r2SCAN+D3(BJ)-ATM run on Th3P4-type As4Pa3, Bi_As center, 1/16 substitution finished: ΔE_sub = 2.12 eV
GW (G0W0 from PBE) run on Li3O4Ta (I-43m, cubic), neutral V_O center (next to 3 Li and 3 Ta), cell size N_atoms = 32 finished: calculated highest occupied to lowest unoccupied eigenvalue gap = 3.381 eV
r²SCAN run on BiGaIn2S6(010) (P2_1/m, monoclinic), film thickness 7.6 Å finished: ionization energy = 6.56 eV
GGA-PBEsol run on Al4Ni3Pt(100) (I4/mmm, tetragonal), film thickness 4.1 Å finished: surface energy = 1.74 J m-2
r2SCAN+D3(BJ) run on AuHS (Aem2, orthorhombic), freestanding sheet, 1L finished: ionization energy = 4.68 eV
HSE06 run on La2Ni2GeAs (P-6m2), Si substituting for Ge, 1 in 4 finished: mean density of states in a window of roughly ±0.4 eV centred on E_F = 0.415 states/eV per atom
r²SCAN run on CoNi2Pd(100) (I-4m2, tetragonal), film thickness 7.1 Å finished: net magnetic moment μ = 0.99 Bohr magnetons per atom
GGA-PBEsol run on ZrCo2P2, (100) film, about 7 Å thick (on the ordered crystal's own axes), with Cu for the outermost Co finished: work function = 4.61 eV
PET-OMAD-S (machine-learned potential) run on Ga4AlN2P3 (R3m) (remark: without LO-TO splitting) finished: highest-frequency Γ mode without LO–TO splitting = 680 cm-1
HSE12s run on Cu2GaNi3(10-10) (P-3m1, trigonal), film thickness 10.3 Å (remark: doubtful: it includes the strain energy of another functional's geometry) finished: surface energy = 1.86 J m-2
GGA-PBEsol run on Al10CuMo4Ni (Pmmm, orthorhombic) finished: mean density of states in a window of roughly ±0.4 eV centred on E_F = 0.465 states/eV per atom
r2SCAN+D3(BJ)-ATM run on InSrZn2 (R3m, rhombohedral), neutral B_i center, 32-atom cell, chemical potentials of the pure elements finished: defect formation energy = 1.76 eV